DFT results

Al6InP7 (No. 160) was studied in TPSSh, where its calculated band gap equals 1.61 eV.
Cu2ZnSiS4 (CZSiS) (No. 7) ((001) biaxial strain, ε = -3%) was studied in evGW0@PBEsol, where its calculated band gap equals 2.79 eV. Experimentally, unstrained Cu2ZnSiS4 (wurtz-stannite, Pmn21) has a band gap of 2.97 eV (300 K, indirect).
Within DFT-r2SCAN, Ni5CoS8 (No. 216) (uniaxial strain ε = +1.6% along [110]) is found to have a calculated band gap of 0.00 eV.
Within PBEsol+DMFT, AlGaFe4N2 (No. 187) is found to have a calculated band gap of 0.00 eV.
Within DFT-r2SCAN, Ga2Cu3Ag3 (No. 47) is found to have a calculated band gap of 0.00 eV.
Within DFT-HSE06, AuBiOSe (P4/nmm) is found to have a calculated band gap of 0.63 eV.
Bi2Hf5N3 (No. 166) (at the lattice parameters of Hf5In2N3) was studied in DFT-r2SCAN, where its calculated band gap equals 0.00 eV.
Pd3Al2Sn3 (R-3m) (on the lattice of Pd3In2Sn3) was studied in DFT-HSE06, where its calculated band gap equals 0.00 eV.
TaLiSe2 (No. 194) (at the lattice parameters of LiTaS2) was studied in optB88-vdW, where its calculated band gap equals 0.73 eV.
Within HSE12s, SrY2Te4 (P2/m) is found to have a calculated band gap of 1.34 eV.
Within MS0, Rh4YSi6 (No. 121) is found to have a calculated band gap of 0.00 eV.
CaSrZn2Sn2 (P-3m1) was studied in LAK, where its calculated band gap equals 0.00 eV.
AlYB2O6 (No. 148) was studied in r²SCANh, where its calculated band gap equals 7.15 eV.
Ti3PbO7 (No. 11) ([010] axis strained by +3%, remaining dimensions unchanged) was studied in DFT (LDA), where its calculated band gap equals 2.07 eV.
Within DFT-r2SCAN, Ti2LuYO6 (No. 164) is found to have a calculated band gap of 0.00 eV.
Within r²SCANh, MgCd3Te4 (P-4m2) is found to have a calculated band gap of 2.15 eV.
TiCsSe2 (No. 15) (-3% biaxial strain parallel to (100), zero out-of-plane strain) was studied in DFT-HSE06, where its calculated band gap equals 1.80 eV.
Within optB88-vdW, CS2 (carbon disulphide) (No. 136) (at 1.5 gigapascals) is found to have a calculated band gap of 2.27 eV.
C2H3N (P21/c) (at 1.5 GPa) was studied in DFT (LDA), where its calculated band gap equals 6.20 eV.
Within HISS+SOC, W2S3Se (R3m) (R3m order with 5% unlike pairs) is found to have a calculated band gap of 1.32 eV.
Ga3BN2P2 (No. 6) (at the lattice parameters of Ga3BN2As2) was studied in DFT-PBEsol, where its calculated band gap equals 0.00 eV.
Cu3Ni3Hf2 (No. 155) was studied in DFT-r2SCAN, where its calculated band gap equals 0.00 eV.
Within DFT-HSE06, PtIrSr2 (No. 160) is found to have a calculated band gap of 0.00 eV.
ordered Ta0.5Nb0.5Zn3 (No. 123) was studied in DFT-HSE06, where its calculated band gap equals 0.00 eV.